DFT results

Q: What does r2SCAN on HSE06 geometries give for a substitutional Ag impurity at the Si site in beta-silicon nitride (charge 0, spin 3/2, about Cs symmetry, nucleus: Si with 4 N at 1.71 to 1.74 Å, 4.13 Å from the atom with the most spin, mean of 2 alike)?
A: The spin-up minus spin-down electron count in the atom's Voronoi cell is 0.006 electrons.